Calculated properties

Task: estimate the r2SCAN result for Ag3Pd3InSb (Imm2) (+2.4% biaxial strain in the (010) plane).
Answer: density of states within about 0.2 eV of the Fermi energy 0.358 states/eV per atom, strain-induced change in total energy 9.790 meV atom⁻¹ and average of the two in-plane principal stresses (tension taken as positive) 3.520 GPa

Q: What does PBEsol give for W2Si (P-31m, No. 162) (+2% biaxial strain in the (0001) plane)?
A: The volume per atom is 17.6 Å³ per atom.